{"formula": "monoclinic HfO2", "case": "substitutional Sn impurity at the Hf site, net spin 1 μB at charge +1 and 0 μB at charge 0", "xc": "DD-r²SCAN + one-dimensional multiphonon theory with HSE06 coupling", "remark": "the host also self-traps holes; from an extrapolated curve; near or past the s-wave limit, so it only shows fast capture; such values missed their lab check badly, and real capture can be far faster", "direct multiphonon hole capture cross-section at 300 K, charge state 0 [cm²]": 1.9e-14}